DD-PBE0 on HSE06 geometries gives Cd on C's site in C (space group Fd-3m) (charge -1, spin 1/2, about C3v symmetry, nucleus: C with 3 C at 1.48 to 1.50 Å and 1 Cd at 1.90 Å, 3.09 Å from the atom with the most spin, mean of 3 alike) an isotropic ¹³C hyperfine coupling a of 3.59 MHz, an axial ¹³C hyperfine coupling b (A∥ = a + 2b) of 6.64 MHz and a net spin on the atom (in its Voronoi cell) of 0.051 electrons. DFT-PBEsol gives an individual Pd adatom at the Pt(111) B-step with triangular microfacets (remark: the same calculation in r2SCAN+rVV10 missed its lab check on metal adatoms) an adsorption energy at the step's foot, from the free atom (negative if bound) of -4.272 eV. rev-vdW-DF2 gives the band of the Si-B stretch of BH2 bonded to Si (one mode per cell) at the reacting site after the step BH3(g) → BH2* + H* (at an adatom and the nearest rest atom (bare Si and bare Si)) on clean Si(111)-2×2 with adatoms (computational cell 1.5 nm² in area) (remark: the product may have lower forms) a harmonic wavenumber of 641 cm-1. PBE0-D3(BJ)/SMD//B3LYP-D4 predicts that Ge-N bond breaking by aqueous HF etchant on surface-oxidized Ge nitride (surface cluster model GeF3-NH2) (3 extra explicit H2O, [etchant] = 1 M, associative pathway) (remark: this method missed its lab check; the change with temperature is unreliable) has a log10 of the Eyring rate per bond in s⁻¹ (80 °C, 1 mol/L of etchant) of -0.6.